First-principles data

r2SCAN predicts that amorphous La2O3-ZrO2-Y2O3-Ta2O5 (molar ratio 23.7:47.3:15.3:13.7) (remark: a learned potential made the glass) has a static dielectric constant of 21.419.
r2SCAN predicts that amorphous SiO2-BaO (molar ratio 83:17) (remark: a learned potential made the glass) has a static dielectric constant of 5.850.
r2SCAN gives amorphous Al0.63Mg0.27Hf0.05Si0.05O0.88N0.36 (remark: a learned potential made the glass) a static dielectric constant of 10.054.
r2SCAN gives amorphous Ga2O3/In2O3-doped ZnO (16 mol% Ga2O3 and 6.7 mol% In2O3) (remark: a learned potential made the glass) a static dielectric constant of 13.420.
r2SCAN predicts that amorphous In0.83Sn0.17O1.585 (remark: a learned potential made the glass) has a static dielectric constant of 16.417.
r2SCAN gives amorphous Si0.84Ca0.16O0.49N0.9 (remark: a learned potential made the glass) a static dielectric constant of 7.929.
r2SCAN predicts that amorphous Ge29Ga28Te26Se17 (remark: a learned potential made the glass) has a static dielectric constant of 17.234.
r2SCAN predicts that amorphous Se40Ge37As23 (remark: a learned potential made the glass) has a static dielectric constant of 15.429.